Relaxed structures from a DFT study of the ligand transfer F* + BBr3 → Br* + BFBr2, which hands Br to a top Hf atom (originally bonded to 5 F and 3 O) on fluorinated monoclinic HfO2(-111), with 18.3 F per nm²

They can include metastable forms and reference structures, such as a clean host or a free molecule. Learned potentials proposed many of the starting structures, and made any amorphous part.

A slab (BBr3F48Hf36O48), relaxed in r2SCAN+rVV10 with the first 48 atoms held:
136
Lattice="11.8704 0 0 -4.9449 11.0328 0 0 0 27.5" pbc="T T F"
F 9.338 1.95 6.002
F 3.736 5.632 6
F -1.868 9.308 6
F 6.496 1.331 6.55
F 0.893 5.012 6.549
F 7.156 8.689 6.55
F 2.478 2.904 6.79
F 8.741 6.584 6.793
F 3.136 10.257 6.793
F -0.059 2.375 6.91
F 6.208 6.051 6.912
F 0.603 9.726 6.913
F 7.902 3.656 7.112
F 2.297 7.333 7.113
F -3.308 11.009 7.113
F 10.588 0.273 7.436
F 4.982 3.952 7.436
F -0.624 7.63 7.437
O 4.238 0.622 7.831
Hf 9.644 2.478 7.787
O -1.368 4.301 7.831
Hf 4.039 6.155 7.787
O 4.898 7.978 7.832
Hf -1.566 9.832 7.786
Hf 6.326 0.195 8.047
Hf 0.721 3.875 8.045
Hf 6.986 7.552 8.046
Hf 3.796 2.488 8.232
Hf -1.809 6.166 8.234
Hf 4.457 9.844 8.233
F 8.348 0.873 8.5
F 2.743 4.551 8.499
F -2.862 8.229 8.502
Hf 0.484 0.349 8.714
Hf 6.749 4.027 8.713
Hf 1.143 7.705 8.713
F 1.806 2.053 8.871
O 5.873 2.157 8.941
F 8.072 5.729 8.873
O 0.267 5.835 8.941
F 2.467 9.407 8.875
O 6.533 9.512 8.942
O -0.677 2.062 9.205
O 5.588 5.74 9.205
O -0.017 9.419 9.206
O 8.494 3.226 9.455
O 2.889 6.904 9.455
O -2.716 10.583 9.456
O 3.811 2.884 10.169
O -1.796 6.591 10.174
O 4.464 10.251 10.197
O 6.616 0.189 10.513
O 1 3.887 10.473
O 7.249 7.586 10.499
O 0.209 0.249 10.823
O 6.47 3.908 10.817
O 0.869 7.601 10.809
Hf 5.525 1.953 11.085
Hf -0.118 5.656 11.096
Hf 6.143 9.348 11.142
O -1.396 4.101 11.231
O 4.222 0.409 11.301
Hf -0.309 2.316 11.289
Hf 5.965 5.99 11.289
O 4.858 7.777 11.306
Hf 0.371 9.654 11.302
O 9.627 1.686 11.477
Hf 8.537 3.468 11.515
O 3.997 5.354 11.503
Hf 2.92 7.149 11.495
O -1.596 9.039 11.494
Hf -2.679 10.817 11.517
Hf 2.744 3.791 11.678
Hf -2.869 7.489 11.707
Hf 8.38 0.112 11.785
O 8.002 5.539 11.931
O 1.746 1.855 11.983
O 2.421 9.173 12.009
O 7.259 1.881 12.368
O 1.602 5.583 12.357
O -3.966 9.278 12.38
O 4.446 2.855 12.617
O -1.133 6.574 12.668
O 5.104 10.244 12.726
O 5.944 6.155 13.324
O -0.27 2.615 13.357
O 0.34 9.743 13.364
O 2.634 0.057 13.607
O 9.003 3.866 13.552
O 3.201 7.292 13.622
O 2.401 3.614 13.818
O 8.613 7.254 13.808
F 6.459 3.667 13.937
O 2.93 10.866 13.893
Hf 7.706 5.411 14.035
F 0.123 0.128 14.087
Hf 1.485 1.772 14.058
Hf 2.094 9.044 14.112
F 6.137 8.444 14.225
F 5.424 1.127 14.258
O 9.469 1.539 14.34
F -0.182 4.97 14.516
F 0.75 7.282 14.465
Hf 4.456 3.232 14.556
Hf 2.056 5.559 14.583
Hf -1.315 6.883 14.633
Hf 7.449 1.803 14.695
Hf 5.067 10.708 14.742
Hf -3.744 9.198 14.761
O 4.07 5.1 14.942
O -1.633 8.783 14.956
Hf 10.416 3.2 15.054
Hf 4.865 6.969 15.096
Hf -0.806 10.602 15.059
F 3.21 1.835 15.381
F 9.337 5.451 15.411
F 3.931 9.102 15.351
F 0.51 2.496 15.662
F 6.57 5.753 15.675
F 0.984 9.523 15.725
F 8.374 3.242 15.849
F 2.816 6.989 15.934
F -2.903 10.678 15.911
F 5.786 2.763 15.98
F 6.525 9.883 15.97
F 7.378 0.675 16.209
F 1.698 4.68 16.213
F 8.097 7.926 16.173
F -0.628 6.528 16.632
F 4.458 0.162 16.819
F -0.97 4.252 16.925
F 5.243 7.486 16.862
Br 10.279 1.2 17.047
B -0.93 5.486 17.729
Br 9.173 5.843 18.484
Br 0.548 5.481 18.984
